DFT results

Formula, Space group, System, Method, Remark, Result
"RuAl (CsCl prototype), Σ5 (310)[001] symmetric tilt GB, Sn on Al site", -, "substituting for Al 2.5 Å from the boundary plane, one solute atom per 0.84 nm²", DFT (r2SCAN), not checked against measurements, "solute binding energy relative to a substitutional site in bulk RuAl, negative if bound 0.18 eV"
gas-phase reaction Al(NiPr2)3 → AlH(NiPr2)2 + iPrN=CMe2, -, -, ωB97M-V//PBE0-D3(BJ), not checked against measurements, "molar enthalpy of reaction, Δ_rH_m, at 298 K 131.6 kJ mol⁻¹; ΔG_rxn at 298 K and 1 bar 62 kJ mol⁻¹; ΔG_rxn at 500 K and 1 bar 16 kJ mol⁻¹; ΔG_rxn at 700 K and 1 bar -29 kJ mol⁻¹"
the gas-phase dissociative electron attachment e⁻ + PEt2 → PEt⁻ + C2H5, -, -, B2GP-PLYP-D3(BJ)//ωB97X-D3(BJ), not checked against measurements, thermochemical threshold at 0 K 2.05 eV
the reactant complex of the gas-phase ligand exchange Si(CH3)3(N(CH3)2) + Zn(C2H5)2 → Si(CH2CH3)(CH3)2(N(CH3)2) + Zn(C2H5)(CH3), -, singlet, ωB97X-D3(BJ), -, entropy change from the isolated reactants at 298 K and 1 bar -193.3 J/(mol K); N–Zn distance for the extra bond between the two reactants 2.29 Å; order of the additional nitrogen-zinc bond between the two reacting species from Mayer analysis 0.19; Σq_Hirshfeld (atoms of reactant 1) 0.17 e
reduced-density amorphous InGaZnO4 (ρ = 5.24 g cm⁻³), -, "Ga atom (bonded to 4 O; 3.81 Å from the defect) at an O vacancy holding one H (charge -1; as H on metal; the missing O was bonded to 2 Ga and 2 Zn; nearest metals Ga at 1.8 Å, Zn at 2.5 Å, Ga at 2.9 Å, In at 3.3 Å and Zn at 3.5 Å)", DFT (r2SCAN), "not checked against measurements; a learned potential made the glass; it may ionize in a larger cell; metals trap two of the electrons, and in HSE06 such forms are almost never as stable as charge +1; includes a lasting rearrangement of the glass; without the cell's charged background, about 0.2 eV higher per unit of positive charge; with the core hole its sign may differ", "Ga 1s XPS binding energy shift (initial-state approximation) referenced to the mean of all Ga sites in the defect-free film 0.11 eV; initial-state contribution to the Ga 1s binding energy shift, referenced to the same atom with no defect present 0.04 eV"
clean Si(001)-2×1, -, "gain peak (mostly the Si-H stretch of SiH bonded to three Si) in the infrared difference spectrum (after less before, reacting groups only, field normal to the surface, 20 cm-1 line width) of the step SiH3CH3(g) → SiH2CH3* + H* (at neighbouring atoms of two dimers in one row (bare Si and bare Ge)), 2.4 nm² cell", r²SCAN+rVV10, the product may have lower forms, ν̃_harm 2144 cm^-1
a-Al2O3 (7.2 OH/nm²), -, "Mo(CO)6 adsorbed on a full inhibitor layer of 2,2,6,6-tetramethyl-3,5-heptanedione (enol) (bound by Hthd + OH* → C11H19O2* + H2O; 1.8 per nm²), 1.11 nm² cell, gas at 10 Pa", transition-state theory on ωB97M-V//r²SCAN+rVV10, not checked against measurements; one patch of a glass that a learned potential made; the slab has a lower form; with estimated vibrations, "log10 of the equilibrium fractional coverage by the intact molecule at 250 °C, ignoring reactions -8.9"
homogeneous gas reaction in which RhCl3 oxidatively adds H2 to afford RhH2Cl3, -, -, transition-state theory with Eckart tunneling on PBE0-D3(BJ)//ωB97X-D3(BJ), the same calculation in ωB97M-V missed its lab check on rates; a ground state's spin is unsure; one step's saddle wasn't found in DFT; a far lower saddle may exist; may be far slower at low pressure; another path may be far faster, base-10 logarithm of the limiting high-pressure rate constant k∞ in cm³ molecule⁻¹ s⁻¹ at 100 °C -12.4; base-10 logarithm of the limiting high-pressure rate constant k∞ in cm³ molecule⁻¹ s⁻¹ at 200 °C -12.3; base-10 logarithm of the limiting high-pressure rate constant k∞ in cm³ molecule⁻¹ s⁻¹ at 300 °C -12.1; base-10 logarithm of the limiting high-pressure rate constant k∞ in cm³ molecule⁻¹ s⁻¹ at 400 °C -12.0
gaseous ZnH(OiPr)⁺, -, "doublet, cation of: hydrido(isopropoxo)zinc", ωB97X-D3(BJ), -, zero-point vibrational energy 2.782 eV
the reaction Rh(CO)2* → Rh(CO)* + CO* on Rh(111), -, -, optB88-vdW//rev-vdW-DF2, this method puts whole depositions too far uphill, reaction energy for separately adsorbed reactants and products 0.13 eV
neutral Co atom interacting with a neutral Cs atom in vacuum, -, "lowest electronic state found, head-on collision, by centre-of-mass energy", scalar-relativistic Hartree-Fock, not checked against measurements, internuclear separation at closest approach for E = 10 eV 1.785 Å; internuclear separation at closest approach for E = 30 eV 1.421 Å; internuclear separation at closest approach for E = 100 eV 1.108 Å; internuclear separation at closest approach for E = 300 eV 0.872 Å; internuclear separation at closest approach for E = 1000 eV 0.630 Å; internuclear separation at closest approach for E = 3000 eV 0.4523 Å
one N atom replacing one O atom in amorphous In-Ga oxide (In:Ga atomic ratio 1:2), -, "at an O site originally bonded to Ga at 1.81 Å, Ga at 1.86 Å, In at 2.06 Å, Fermi level at the conduction band minimum, against ½N2 and ½O2", hybrid DFT (HSE06), "a learned potential made the glass; not checked against measurements, and a related check on crystals missed; a single hole may be bound too weakly; one site in one model", "defect formation energy, q = 0 4.69 eV"
H_O (one H on an O site) in amorphous In-Ga-Zn oxide with In:Ga:Zn = 3:2:1, -, mean over 4 sites with 2 In + 1 Ga + 1 Zn around the site, hybrid DFT (HSE06), "a learned potential made the glass; not checked against measurements; leaves out levels buried in the valence band; some of its traps are shallow in r2SCAN, and may ionise in a larger cell", "occupied KS defect level relative to the CBM, charge state -1 -0.70 eV"
F on O's site in amorphous In-Zn oxide (In:Zn = 2:1), -, "at an O site originally bonded to In at 2.04 Å, In at 2.05 Å, In at 2.11 Å", HISS, a learned potential made the glass; not checked against measurements; one site in one model, reaction energy ΔE for V_O (charge 0) + ½F2 → filled site (charge +1) with EF at the conduction band minimum (negative if favourable) -4.50 eV; reaction energy ΔE for V_O (charge +2) + ½F2 → filled site (charge +1) with EF at the conduction band minimum (negative if favourable) -4.88 eV
Al2O3/SiO2/Si(001), -, O atom (bonded to 2 Si at 1.61 to 1.64 Å with an angle of 128°; 1.7 Å into the amorphous SiO2 from the Si/SiO2 interface at the channel's lower face) in a stack, r²SCAN ΔSCF on HSE06 geometries, atoms' shifts narrowly missed their lab check; one small model of the interface, shift in oxygen 1s binding energy from the average for atoms inside the amorphous SiO2 layer atop the channel -0.46 eV
reaction MoF5(g) + 13/12 Si3H8(g) → MoSi2(s) + 5/4 SiF4(g) + 13/3 H2(g), -, -, ωB97M(2) with measured sublimation enthalpies and rev-vdW-DF2's formation energy of the solid, the same calculation in ωB97M-V missed its lab check, ΔHr at 298 K -9.26 eV
an adlayer of atomic O on Si-terminated NiSi2(111), -, 1.15 nm² cell, rev-vdW-DF2, not checked against measurements; lies above a mixture of thinner and denser layers in rev-vdW-DF2, "average formation energy per adsorbate at a coverage of 2.6 nm⁻², relative to gas-phase O2 -2.61 eV"
MeSH adsorbed on bare Co(0001), -, "coverage 1.19 per nm², intact", vdW-DF2, "at best metastable, as a reacted form is lower in r2SCAN+rVV10", shortest bond from adsorbate S to surface Co 2.35 Å
amorphous indium gallium zinc oxide with an atomic ratio of In:Ga:Zn = 2:2:1, -, "In atom (neighbours O at 2.05, 2.15, 2.26, 2.40 and 2.64 Å; H at 1.72 Å; nearest metal Ga at 3.20 Å; 1.72 Å from the defect) at interstitial H (charge -1; as H on metal; nearest metals In at 1.7 Å, Ga at 2.5 Å, Ga at 2.6 Å, Ga at 3.3 Å and Ga at 3.3 Å)", LAK on r²SCAN geometries, "such values missed their lab check, which had only other elements; a learned potential made the glass; the structure isn't a minimum in HSE06; usually not the lowest form at this charge", nuclear quadrupole interaction constant C_Q(¹¹⁵In) -539 MHz; quadrupole asymmetry parameter η 0.85
monoclinic HfO2, P21/c, "interstitial H next to interstitial N, net spin 0 μB at charge 0 and 1 μB at charge -1", DD-r²SCAN, one charge is never the lowest (negative U), (0/−) acceptor level above the valence band 4.20 eV; (0/−) acceptor level below the conduction band 2.38 eV
cation-deficient wurtzite AlN with 6.25% of cation sites vacant to compensate Ge on 18.8% of cation sites, -, "stress-free, one quasi-random Al36Ge9N48 cell, lowest unconstrained path found for polarization reversal in 48 formula units", DFT-PBEsol, not checked against measurements, barrier height for polarization switching 68.8 meV per formula unit
clean (001) surface of silicon with 2×1 periodicity, -, "reaction SiH2Cl2(g) → SiHCl2* + H* (dissociative adsorption; SiHCl2 goes to the C atom and H to the Si atom) at the two atoms of one dimer (bare Si and bare C), 2.36 nm² cell", transition-state theory on HSE06-D3(BJ)//r²SCAN+rVV10, r2SCAN+rVV10 missed its lab check on barriers, common logarithm of the rate constant in s⁻¹ for the adsorbed reactant to cross the barrier at 800 °C 10.8; common logarithm of the rate constant in s⁻¹ for the adsorbed reactant to cross the barrier at 1000 °C 11.0
layer of adsorbed OH on aluminum-terminated Al3Ta (110), -, 1.4 nm² cell, rev-vdW-DF2, "not checked against measurements; the surface itself rearranges; at best metastable in rev-vdW-DF2; lies above a mixture of thinner and denser layers in rev-vdW-DF2; may be far too high, as forms that rebuild the surface were set aside", mean energy of formation per adsorbate from H2O(g) and H2(g) at 17.2 per nm² -1.22 eV
Co at the Σ7 (0001) twist GB in hcp Ru, -, one solute atom per 1.33 nm², RPBE, only its sign in r2SCAN was checked against measurements, "solute-induced change in the work of separation per solute atom in the Rice-Wang model, lowest-energy site on either fracture surface (negative = embrittling) -0.02 eV"
amorphous indium gallium zinc oxide with an atomic ratio of In:Ga:Zn = 1:1:2, -, "O atom (bonded to 1 In, 1 Ga and 2 Zn; to 1 In, 1 Ga and 1 Zn without the defect; 3.84 Å from the defect) at interstitial H (charge +1; as a hydroxyl; nearest metals Zn at 2.3 Å, Zn at 2.5 Å, Ga at 2.5 Å, In at 2.9 Å and Ga at 3.0 Å)", DFT (r2SCAN), "not checked against measurements; a learned potential made the glass; without the cell's charged background, about 0.2 eV higher per unit of positive charge; with the core hole its sign may differ", "O 1s XPS binding energy shift (initial-state approximation) referenced to the mean of all O sites in the defect-free film 0.73 eV; initial-state contribution to the O 1s binding energy shift, referenced to the same atom with no defect present 0.92 eV"
aqueous-phase oxidation of Si(SiH3)(OH)2-SiH3 (a model cluster for silicon) by HO2⁻ at the Si-Si bond, -, "3 further explicit waters, etchant at 1 mol/L, multistep oxidation", ωB97M-V/SMD//B3LYP-D4, this method missed its lab check, Gibbs free energy barrier at 25 °C (largest rise from the reactants or any preceding minimum) 27.2 kJ mol⁻¹; log10(k_Eyring/s⁻¹) per bond at 25 °C with 1 mol/L etchant 8.0
wurtzite Ga0.75Sc0.25N doped with 8.33% B on the cation sites, -, "stress-free, one quasi-random Ga32Sc12B4N48 cell", r²SCAN+rVV10, -, mean in-plane Born effective charge of Ga (plane normal to c) 2.69 e; mean c-axis Born effective charge of Ga 2.80 e; mean in-plane Born effective charge of B (plane normal to c) 2.09 e; mean c-axis Born effective charge of B 2.79 e; mean in-plane Born effective charge of Sc (plane normal to c) 3.10 e; mean c-axis Born effective charge of Sc 3.32 e
[Ru(NH3)2(H2O)4]3+ in water, -, "octahedral, doublet", ωB97M-V/SMD//B3LYP-D4 with no outer waters, -, "HOMO energy level (E_HOMO) -10.529 eV; LUMO energy level (E_LUMO, potentially a diffuse state) -1.601 eV; Gibbs energy of solvation in a continuum solvent -1910.9 kJ mol⁻¹; dipole moment μ about the centre of mass 3.51 D"
monoclinic-phase HfO2(001) capacitor with TaN(001) electrodes, -, Hf atom (bonded to 5 O at 1.94 to 2.17 Å; 2.9 Å into the monoclinic HfO2(001) from the electrode's outer plane) in a stack, LAK ΔSCF on r²SCAN geometries, "atoms' shifts narrowly missed their lab check; one small model of the interface; the stack has a lower, rebuilt form; a final state screened by an electron from the metal, up to 1 eV under the poorly screened one; the oxide's binding energies are probably too high", "Hf 4f binding-energy shift from gaseous HfF4 (Fermi-level reference for the solid, vacuum-level reference for the gas) -8.62 eV"
amorphous indium gallium zinc oxide with an atomic ratio of In:Ga:Zn = 3:1:1, -, "O atom (bonded to 2 In and 1 Ga; 2.65 Å from the defect) at interstitial H (charge -1; as H on metal; nearest metals In at 1.8 Å, Ga at 1.8 Å, In at 3.1 Å, Ga at 3.1 Å and In at 3.4 Å)", DFT (r2SCAN), "not checked against measurements; a learned potential made the glass; usually not the lowest form at this charge; without the cell's charged background, about 0.2 eV higher per unit of positive charge; with the core hole its sign may differ", "O 1s XPS binding energy shift (initial-state approximation) referenced to the mean of all O sites in the defect-free film -0.11 eV; initial-state contribution to the O 1s binding energy shift, referenced to the same atom with no defect present -0.31 eV"
gaseous chloromethane (CH3Cl), -, "Cl atom (bonded to C), isolated molecule", r²SCAN on r²SCAN+rVV10 geometries, -, "ground-state q_Bader(Cl) -0.29 e; Q_Bader of Cl (final state, incl. core-hole charge) 0.30 e"
gas-phase reaction GaH3(NHMe2) → GaH3 + HNMe2, -, -, a collision-limit estimate on ωB97M-V//PBE0-D3(BJ), not checked against measurements, log10 of an upper bound on the high-pressure rate constant in s⁻¹ at 200 °C 6.1; log10 of an upper bound on the high-pressure rate constant in s⁻¹ at 300 °C 8.0; log10 of an upper bound on the high-pressure rate constant in s⁻¹ at 400 °C 9.3